[PBEsol] BaTaSbO6 in P312, (11-20) slab, film thickness 10.7 Å: surface formation energy = 0.96 J/m2
[PET-OMat-S (machine-learned potential)] Mn2Al5 in P4/mbm, (100) slab, film thickness 4.4 Å: surface formation energy = 1.58 J/m2
[LDA] rock-salt MnO in Fm-3m, (110) surface, 9.4 Å film (remark: not the ground state): surface formation energy = 1.56 J/m2
[r2SCAN] WAlN2 in P3m1, (11-20) slab, film thickness 7.4 Å (remark: doubtful: it includes the strain energy of another functional's geometry): surface formation energy = 1.38 J/m2
[PBE+D3(BJ)] BiSeI in Pnma, (010) surface, 4.2 Å film (remark: doubtful: it includes the strain energy of another functional's geometry): surface formation energy = 0.31 J/m2
[SevenNet-0 (machine-learned potential)] YHg in Pm-3m, (110) slab, film thickness 13.0 Å: surface formation energy = 0.62 J/m2
[r2SCAN] TiNbRu2 in P4/mmm, (110) slab, film thickness 6.5 Å (remark: doubtful: it includes the strain energy of another functional's geometry): surface formation energy = 2.41 J/m2
[r2SCAN+rVV10] PtCuAl4 in Cmme, (110) slab, film thickness 4.4 Å (remark: doubtful: it includes the strain energy of another functional's geometry): surface formation energy = 1.35 J/m2
[LDA] ordered Zr0.5Ti0.5Si in Pmc21, (010) slab, film thickness 5.1 Å: surface formation energy = 2.61 J/m2
[PET-MAD-S 1.6 (machine-learned potential)] rock-salt NbC in Fm-3m, (001) surface, 11.1 Å film: surface formation energy = 1.45 J/m2; vs observed: NbC (Fm-3m): mean surface energy 2.35 J/m²
[PBEsol] Ti2Pd3 in Cmcm, (001) slab, film thickness 9.1 Å: surface formation energy = 1.76 J/m2
[MACE-MPA-0 (machine-learned potential)] ZrTa2Si6 in C222, (001) slab, film thickness 6.7 Å: surface formation energy = 1.98 J/m2
[WC] HfMoP2 in Imm2, (010) slab, film thickness 6.8 Å (remark: doubtful: it includes the strain energy of another functional's geometry): surface formation energy = 2.27 J/m2
[r2SCAN] face-centered cubic gold, (110) slab, film thickness 17.2 Å: surface formation energy = 1.10 J/m2; vs observed: Au (Fm-3m): mean surface energy 1.41 J/m² (near melting point)
[PET-MAD-S 1.6 (machine-learned potential)] ordered Sc0.8In0.2N in C2/m, (100) slab, film thickness 9.2 Å: surface formation energy = 3.51 J/m2
[RPBE] zirconium disilicide in Fddd, (001) slab, film thickness 8.9 Å (remark: doubtful: it includes the strain energy of another functional's geometry): surface formation energy = 1.50 J/m2
[PBE] Bi3SbSe3Te3 in Cm, (010) slab, film thickness 4.2 Å (remark: doubtful: it includes the strain energy of another functional's geometry): surface formation energy = 0.29 J/m2
[r2SCAN] Ga3PAs2 in Imm2, (010) slab, film thickness 5.9 Å: surface formation energy = 0.78 J/m2
[vdW-DF-C09] BaNi2P2 in I4/mmm, (100) slab, film thickness 7.9 Å: surface formation energy = 1.27 J/m2
[r2SCAN] rutile ZnF2 in P42/mnm, (110) surface, 13.6 Å film: surface formation energy = 0.58 J/m2
[LDA] SnSi5C6 in P31m, (10-10) slab, film thickness 4.8 Å: surface formation energy = 3.03 J/m2
[PBE] TiPtSi2 in Pmn21, (100) surface, 6.1 Å film: surface formation energy = 1.08 J/m2
[PBE] PdNiSi2 in Pmc21, (010) surface, 17.5 Å film (remark: doubtful: it includes the strain energy of another functional's geometry): surface formation energy = 1.67 J/m2
[LDA] ordered Al0.5Ga0.5P in P3m1, (11-20) slab, film thickness 9.7 Å (remark: doubtful: it includes the strain energy of another functional's geometry): surface formation energy = 0.93 J/m2